DFT results

amorphous In-Ga oxide (In:Ga = 1:1), O atom (bonded to 2 In and 1 Ga; to 3 In and 1 Ga without the defect; 1.61 Å from the defect) at interstitial H (charge -1; as a hydroxyl; nearest metals Ga at 2.6 Å, In at 2.6 Å, In at 2.6 Å, In at 2.7 Å and In at 3.2 Å); LAK on r2SCAN geometries (remark: such values missed their lab check; a learned potential made the glass; it may ionize in a larger cell; metals trap two of the electrons, and in HSE06 such forms are almost never as stable as charge +1); quadrupole coupling C_Q of ¹⁷O 3.20 MHz
a-GaZnO (Ga:Zn = 5:1), Ga atom (neighbours O at 1.89, 1.90 and 1.99 Å; nearest metal Ga at 2.97 Å; 1.96 Å from the defect) with the most spin in its sphere at an O vacancy holding one H (charge 0; as H on metal; the missing O was bonded to 2 Ga and 1 Zn; nearest metals Ga at 1.9 Å, Ga at 2.0 Å, Zn at 2.3 Å, Ga at 3.2 Å and Ga at 3.3 Å); LAK on r2SCAN geometries (remark: a learned potential made the glass; it may ionize in a larger cell; this form is never the stable one in HSE06); net s spin on the atom (in its PAW sphere) 0.248 electrons; net p spin on the atom (in its PAW sphere) 0.139 electrons; net d spin on the atom (in its PAW sphere) -0.007 electrons
gaseous Ir(Me-amd)(C2H4), name: (N,N'-dimethylacetamidinato)(ethylene)iridium; ωB97M-V//ωB97X-D3(BJ) (remark: not checked against measurements); vertical ionization energy 6.41 eV; adiabatic ionization energy 6.21 eV; adiabatic electron affinity 0.97 eV; anion vertical detachment energy 1.52 eV
polar orthorhombic ZrO₂ (space group 29) with cation-site Be at 3.12% and compensating O vacancies on 1.56% of the O sublattice, (111) film at +2% biaxial strain, one quasi-random Zr31BeO63 cell, single domain, axis 1 the long one and 3 along the polarization as counted from fluorite; GGA-PBEsol (remark: not checked against measurements); elastic constant C11 271 GPa; elastic constant C22 339 GPa; elastic constant C33 342 GPa; elastic constant C23 105 GPa; elastic constant C13 81 GPa; elastic constant C12 98 GPa
gas-phase dissociation Te(OH)(OMe)⁻ → Te(OH) + OCH3⁻; ωB97M-V//ωB97X-D3(BJ) (remark: not checked against measurements); dissociation energy at 0 K 1.90 eV
a-SiO₂ surface at a free OH coverage of 1.4 per nm², one impact of a neutral 5 eV H atom, incident along the normal, on a line that passes 0.34 Å from O 0.6 Å below the top and 1.46 Å from Si 1.2 Å below the top, slab at 0 K; r2SCAN molecular dynamics (remark: one trajectory, not a mean; a learned potential made the glass); kinetic energy of the atoms that stay (at the run's end, after 80 fs) 0.50 eV; gain in potential energy (at the run's end, after 80 fs) 0.48 eV; energy carried off by the damping that stands for the surrounding solid (at the run's end, after 80 fs) 0.02 eV
aqueous equilibrium [Hf(OH)2(H2O)6]²⁺ + NO3⁻ + H⁺ ⇌ [Hf(NO3)(OH)(H2O)5]²⁺ + 2 H2O, ligand, in any protonation state: nitrate; r2SCAN-D4/SMD//B3LYP-D4 with 12 explicit outer waters (remark: not checked against measurements, and ωB97M-V/SMD's mean absolute error on binding constants is 1.8 log units); log10 of the equilibrium constant at 25 °C 3.0
the reaction W(CH3)6(g) + Si2H6(g) → WSi2(s) + 3 H2(g) + 6 CH3(g); optB88-vdW//rev-vdW-DF2 (remark: this method missed its lab check, putting depositions too far uphill); electronic reaction energy 6.41 eV; reaction free energy with each gas at 1 bar (200 °C) 1.14 eV; reaction free energy with each gas at 1 bar (300 °C) 0.19 eV; reaction free energy with each gas at 1 bar (400 °C) -0.76 eV
pristine RuAl(110), F atom (bonded to W, and to Al of the surface; F-W 2.05 Å, F-surface Al 1.89 Å; one of 2 alike) of intact adsorbed WF6, coverage 1.00 per nm²; r2SCAN ΔSCF on r2SCAN+rVV10 geometries (remark: not checked against measurements; partly dissociated, with a bond stretched by over 18%; at best metastable, as a reacted form is lower); core-level F 1s binding-energy shift (relative to F bonded to W in gaseous WF6, after adding the adsorbate-free surface's work function) -3.60 eV; initial-state part of the F 1s shift (relative to F bonded to W in gaseous WF6, after adding the adsorbate-free surface's work function) -1.05 eV; final-state (screening) part of the F 1s shift (relative to F bonded to W in gaseous WF6, after adding the adsorbate-free surface's work function) -2.55 eV
SiCl₂OC(CH₃)(CHC(CH₃)(O))/PtSi(011) (Si-terminated, cell axes b < a < c); rev-vdW-DF2 (remark: some starts fell apart, so it may be short-lived); net Bader charge on the adsorbate -1.41 e; work function change on adsorption (one adsorbate per 1.58 nm²) -0.01 eV; highest harmonic wavenumber of the adsorbate 3082 cm-1
the transition state of the gas-phase oxidative addition Rh(CH2CHCH2)(CO) + H2O → RhH(CH2CHCH2)(OH)(CO), singlet path; ωB97X-D3(BJ); O-H distance (breaking bond) 1.58 Å; O-H Mayer bond order (breaking bond) 0.28; Rh-O distance (forming bond) 2.05 Å; Rh-O Mayer bond order (forming bond) 0.61; Rh-H distance (forming bond) 1.53 Å; Rh-H Mayer bond order (forming bond) 0.72
the aqueous conversion of [WO2(HPO4)(H2PO4)(OH)(H2O)]²⁻ (distorted octahedral, singlet, ligand bound by 2 phosphoryl O, protonated at phosphoryl O ×3) to [WO2(H2PO4)(PO4)(H2O)]²⁻ (octahedral, singlet, ligand bound by 3 phosphoryl O, protonated at phosphoryl O ×2), balanced by liquid water; ligand, in any protonation state: phosphate; ωB97M-V/SMD//B3LYP-D4 with no outer waters (remark: not checked against measurements); standard Gibbs energy change at 25 °C 16.1 kJ/mol
freestanding (001)-oriented HfO₂ thin film 12 cation layers thick, cut from the ferroelectric orthorhombic Pca2_1 phase, polar axis c, with 1 × (OH⁻ added on the positive face and H⁺ added on the negative face) per 26 Å² cell; r2SCAN+rVV10 (remark: not checked against measurements; rough, as the bare film leaves this phase); energy change from the bare film (per pair of charges put on the faces, taking up H2O, negative if favorable) -1.846 eV
gaseous Ru(EtCp)Me(CO)⁻, doublet, anion of: carbonyl(ethylcyclopentadienyl)(methyl)ruthenium; ωB97X-D3(BJ); shortest Ru-C distance (center to ligand) 1.812 Å; longest Ru-C distance (center to ligand) 2.305 Å; C-Ru-C angle 93 degrees; smallest C-Ru-EtCp angle 129 degrees; largest C-Ru-EtCp angle 136 degrees
slab model of the monoclinic ZrO₂ (100) surface (P21/c, free-standing, 6 cation layers), at -1.5% biaxial strain, bare; HSE06 on r2SCAN+rVV10 geometries (remark: not checked against measurements); surface energy (mean of both faces, relative to the equally strained crystal) 1.7 J/m2; energy relative to the bulk monoclinic (P21/c) phase without strain 484.4 meV per cation; energy of the equally strained crystal that it was cut from relative to the bulk monoclinic (P21/c) phase without strain 17.8 meV per cation; magnitude of the difference between its faces' vacuum levels 0.00 eV
gas-phase dissociative electron attachment e⁻ + MeNHNH2 → NHMe + NH2⁻, parent molecule: methylhydrazine; CCSD(T)//ωB97X-D3(BJ) (remark: not checked against measurements); thermochemical threshold energy at 0 K 1.93 eV
the gas-phase ligand exchange GaF3 + BH3 → GaHF2 + BH2F; transition-state theory with Eckart tunneling on r2SCAN-D4//ωB97X-D3(BJ) (remark: not checked against measurements; in ωB97M-V at 300 °C it's limited by collisions, so only an upper bound; overstated, as the saddle lies below the reactants); log10 of the rate constant in cm³ molecule⁻¹ s⁻¹ (100 °C, high-pressure limit) -9.2; log10 of the rate constant in cm³ molecule⁻¹ s⁻¹ (200 °C, high-pressure limit) -9.2; log10 of the rate constant in cm³ molecule⁻¹ s⁻¹ (300 °C, high-pressure limit) -9.1; log10 of the rate constant in cm³ molecule⁻¹ s⁻¹ (400 °C, high-pressure limit) -9.1
bare (0001) face of ruthenium, reaction CoCp(CO)2 → C7H4CoO2* + H* (by C-H scission; CoCp(CO)2 = dicarbonyl(cyclopentadienyl)cobalt) at a full inhibitor layer of butanethiol (bound by BuSH → C4H9S* + ½ H2; 5.7 per nm²), less one molecule per cell,, 1.57 nm² cell; r2SCAN+rVV10; Bader charge of the reacting Ru atom at the transition state 0.11 e; Bader charge of the reacting C atom at the transition state -0.20 e; Bader charge of the reacting H atom at the transition state -0.01 e
hydrogen-covered germanium (001)-2×1 surface with its in-plane lattice parameter changed by −3.0%, reaction H* + H* → H2(g) (recombinative desorption; both atoms leave one Ge atom) with both atoms from the first of two neighbouring top atoms that aren't dimerised (GeH-H and GeH-H), 2.41 nm² cell; ωB97M-V//r2SCAN+rVV10 with a CCSD(T) cluster correction (remark: not checked against measurements; includes a rearrangement after desorption); desorption energy of the gaseous product -0.17 eV
sigma-9 (221)[11̄0] symmetric tilt grain boundary in bcc Mo containing Re, substituting on the most open Mo site, one solute atom per 0.89 nm²; r²SCAN (remark: this method missed its lab check); segregation energy from a substitutional site in bulk Mo (negative if bound) 0.19 eV
sixth transition state in the aqueous cleavage of the Si-O bond of SiF3-OSiH3 (a cluster model of SiO2) by water (helped by F⁻), 3 further explicit waters, etchant at 1 mol/L, associative path; at this point: Si-O breaks; ωB97M-V/SMD//B3LYP-D4; Si-O Wiberg bond order (bond to the leaving group) 0.12; intrinsic atomic orbital charge on the central Si 2.08 e; intrinsic atomic orbital charge on the leaving O -0.90 e
MnF(g) + e⁻ → Mn(g) + F⁻(g); CCSD(T)//ωB97X-D3(BJ) (remark: not checked against measurements); thermochemical threshold energy at 0 K 1.27 eV
N dangling bond (backed by three Ga) near the interface of SiO₂ on the polar faces of GaN, 1.0 Å into the GaN from interface 2, the N face, (000-1), of GaN against SiO2, total charge 0, reaction: N• + H2 → N-H + H; HSE (remark: one path at one site in one model; the products have a lower arrangement; not checked against measurements); reverse barrier 1.03 eV
rhombohedral aluminum fluoride, Coᵢ defect; HSE (remark: the guest may have taken a host atom's site); distance from the Co atom to its nearest neighbour, F (charge +3) 1.81 Å
gas-phase ion-pair formation e⁻ + AlH(OSiMe3) → Al(OSiMe3)⁺ + H⁻ + e⁻; PBE0-D3(BJ)//ωB97X-D3(BJ) (remark: not checked against measurements); thermochemical threshold energy at 0 K 9.33 eV
cyclo[CH2CH2CH2CH2CHCH] adsorbed on Si-terminated tetragonal MoSi2(112); optB88-vdW//rev-vdW-DF2 (remark: the same calculation in rev-vdW-DF2 missed its lab check); adsorption energy (negative if bound) -1.30 eV; formation energy (against CH4(g) and H2(g)) 3.91 eV
a-InGaO (In:Ga = 1:5), O atom (bonded to 1 In and 2 Ga at 1.84 to 2.10 Å) (the lower in coupling of 2 such), defect-free, quenched sample 2; r2SCAN with semicore states (remark: such values missed their lab check; a learned potential made the glass); quadrupole coupling C_Q of ¹⁷O 3.01 MHz
hydrogenated amorphous silicon nitride (SiN:H) with 20% H (modelled as Si44N62H26), reaction Si-N + H2 → Si-H + H-N of one molecule with one Si-N bond, at one 1.71 Å bond picked as typical, with the attacked Si bonded to 4 N, and the leaving N to 3 Si at angles of 111° and 131° to the bond; r2SCAN+rVV10 (remark: not checked against measurements; the glass is a bond-switching model); energy of the molecule beside the bond before it reacts (relative to the free gas and the empty glass) 0.40 eV
fourth transition state in the aqueous cleavage of the Ta-O bond of TaO(OH)2-OTaO(OH)2 (a cluster model of Ta2O5) by H2SO4, 3 further explicit waters, etchant at 1 mol/L, its parts already together, a path on which the metal first binds the new group; at this point: Ta-O breaks; ωB97M-V/SMD//B3LYP-D4; Ta-O Wiberg bond order (bond to the leaving group) 0.04; intrinsic atomic orbital charge on the central Ta 2.05 e; intrinsic atomic orbital charge on the leaving O -0.70 e
an O vacancy near the interface of amorphous SiO2 on amorphous InGaZnO4 (model 2), 2.3 Å into the amorphous InGaZnO4 from interface 1; HSE (remark: one site in one model; shallow levels aren't counted; the defect moves or rebonds away from this site; a lower structure may be missing); stable charge across the gap of amorphous InGaZnO4 2 e
cristobalite-like germanium diselenide (I4̄2d, #122), Ti_Ge defect; DD-RSH-CAM (remark: less sure for a partly filled d or f shell; a charge may not be stable; this method missed its lab check); transition level above valence band (-1/-2) 2.72 eV; transition level below conduction band (-1/-2) 0.15 eV
amorphous InGaZnO₄ with a low mass density of 4.75 g cm⁻³, O atom (bonded to 2 Ga and 1 Zn; 3.38 Å from the defect) at an O vacancy holding one H (charge +1; as H on metal; the missing O was bonded to 3 In; nearest metals In at 2.0 Å, In at 2.2 Å, In at 2.3 Å, Ga at 3.2 Å and Zn at 3.6 Å); r²SCAN (remark: not checked against measurements; a learned potential made the glass; without the cell's charged background, about 0.2 eV higher per unit of positive charge; with the core hole its sign may differ); initial-state O 1s binding-energy shift (relative to its element's mean in the defect-free film) 0.31 eV; initial-state O 1s binding-energy shift (relative to the same atom without the defect) 0.08 eV